Simulation summary

Calculations on IrMgO$_{4}$ (P2$_{1}$/c) with HSE06 yield a maximum local moment m$_{max}$ of 0.98 Bohr magnetons and a μ_0M_s of 0.00 T.

With HSE06, we obtain for ZrCu$_{2}$Sr$_{2}$Se$_{5}$ (C2/m) a calculated band gap of 0.60 eV.

With r2SCAN, we obtain for BaBF$_{10}$P (P$\bar{6}$2m) a calculated band gap of 8.59 eV.

With B3LYP, we obtain for Ba7TiW8O32 (P1) (remark: the magnetic order is undecided) a maximum local moment m$_{max}$ of 1.40 Bohr magnetons and a μ_0M_s of 0.03 T.